Computed values

Task: estimate the LDA result for GeSiCSn (Cm) (+1.5% biaxial strain in the (100) plane, other dimensions held).
Answer: near-Fermi-level density of states (DOS, window half-width ≈ 0.2 eV) 0.260 states/eV per atom, strain energy Es 4.261 meV/atom and mean in-plane stress σ∥ (positive = tensile) 2.378 GPa